First-principles data

optB88-vdW run on Au4AgSn3 (Pmm2), +2% [001] uniaxial strain (remark: doubtful: it relaxed to a cell whose proportions differ from the given one's by over 8%) finished: average volume per atom = 23.4 Å³/atom